Task: estimate the PET-MAD-S 1.6 (machine-learned potential) result for the (110) surface of Te in Pm-3m (8.9 Å film).
Answer: surface energy 0.38 J/m²

Q: What does SevenNet-l3i5 (machine-learned potential) give for Rb2OsCl4Br2 in I4/mmm?
A: The lowest optical phonon at the zone centre (negative if imaginary) is 18.14 cm⁻¹.

Q: What does r²SCAN give for a SnGe3Se3Te(010) slab in Cm (10.1 Å film)?
A: The electron affinity is 4.03 eV.

Task: estimate the MACE-MPA-0 (machine-learned potential) result for Sn4BiAs2 in C2/m.
Answer: volume 27.6 Å³ per atom